{"compound": "amorphous form of InGaZnO4", "system": "O atom (bonded to 1 Ga and 3 Zn at 1.87 to 2.03 Å), pristine, quenched model 8", "method": "r2SCAN", "remark": "such values missed their lab check; a learned potential made the glass", "electric quadrupole coupling constant C_Q of the O-17 nucleus [MHz]": -2.62, "η_Q": 0.53}